Calculations on the (111) surface of Hf2RuOs (Fm-3m) with r²SCAN+rVV10 yield a vacuum work function of 3.76 eV.
Calculations on the (110) facet of Pt2Ta (Immm, no. 71) with r²SCAN yield a vacuum work function of 4.96 eV.
With r²SCAN, we obtain for the (110) facet of CaIn (Pm-3m, no. 221) a vacuum work function of 3.17 eV.
With r²SCAN, we obtain for the (111) facet of NiSc (Pm-3m, no. 221) (no spin) a vacuum work function of 3.31 eV.
With r²SCAN, we obtain for the (109) surface of Fe5Pt4 (I4/mmm) a vacuum work function of 4.75 eV.
Calculations on the (10-16) facet of NZr3 (P63/mmc, no. 194) with r²SCAN yield a vacuum work function of 3.16 eV.
Calculations on the (001) facet of OSbSc2 (Pmmn, no. 59) with r²SCAN yield a vacuum work function of 3.25 eV.
Calculations on the (112) surface of W3Si4 (I4/mmm) with r²SCAN+rVV10 yield a vacuum work function of 4.31 eV.
Calculations on the (11-22) facet of Pt3Sc5 (P63/mcm, no. 193) with r²SCAN yield a vacuum work function of 3.49 eV.
With GGA-PBEsol, we obtain for the (130) surface of V3GaN (Cmcm) a vacuum work function of 4.42 eV.
Calculations on the (0001) surface of MoNiP8 (P-31c) (no spin) with r²SCAN yield a vacuum work function of 4.70 eV.
Calculations on the (001) facet of Te2Ti3 (I4/mmm, no. 139) with r²SCAN+D4 yield a vacuum work function of 4.10 eV.
With GGA-PBEsol, we obtain for the (10-10) facet of ordered Hf0.25Ti0.75 (P63/mmc, no. 194) a vacuum work function of 3.90 eV.
Experimentally, Ni2Si (Pnma) has a work function of 4.94 eV. Calculations on the (10-13) surface of θ-Ni2Si (P63/mmc) (no spin) with r²SCAN yield a vacuum work function of 4.79 eV.
Calculations on the (01-15) facet of Li8Pb3 (R-3m, no. 166) with r²SCAN yield a vacuum work function of 3.42 eV.
Calculations on the (210) facet of Ga3Nb5 (I4/mcm, no. 140) with r²SCAN yield a vacuum work function of 4.25 eV.